Within r2SCAN+U shifted to the HSE06 gap, CFeKO7P (space group P2_1) is found to have a refractive index at 589 nm (at 3° from b) of 1.56, a refractive index at 589 nm (at 15° from a) of 1.81 and a refractive index at 589 nm (at 13° from c) of 2.65.
ClS4U (space group P-1) was studied in r2SCAN+rVV10, where its sizes of spin moments (with spin-orbit coupling, U) equals 1.11 μB.